Calculated properties

formula  symmetry  method  result
GaSr6Ge  Amm2  DFT (r2SCAN)  net moment 0.00 μB/atom
NaTlS  P4/nmm  r2SCAN+rVV10  calculated band gap 1.61 eV